Simulation summary

## NH₂/NH-terminated β-Si₃N₄(0001) with 6.0 NH₂ nm⁻² and 6.0 NH nm⁻², Cl atom (bonded to Si; one of 2 alike) of intact adsorbed SiCl4, 0.67 nm⁻² coverage
r2SCAN ΔSCF on r2SCAN+rVV10 geometries results
remark: not checked against measurements
Cl 2p3/2 XPS chemical shift referenced to the Cl atom bonded to Si in the free SiCl₄ molecule: -3.11 eV
initial-state contribution to the Cl 2p3/2 core-level shift relative to Cl bonded to Si in gas-phase SiCl₄: -2.02 eV
electronic relaxation part of the chlorine 2p3/2 XPS shift, referenced to Cl attached to Si in SiCl₄ vapour: -1.09 eV

## amorphous SiO2 on rutile SnO2(101), model's 3 O atoms bonded to two Sn in the rutile SnO2 in a stack
PBEsol on HSE06 geometries results
remark: atoms' shifts narrowly missed their lab check; one small model of the interface
mean initial-state O 1s binding-energy shift (relative to the mean line inside the rutile SnO2): -1.24 eV
lowest initial-state O 1s binding-energy shift (relative to the mean line inside the rutile SnO2): -1.53 eV
highest initial-state O 1s binding-energy shift (relative to the mean line inside the rutile SnO2): -0.94 eV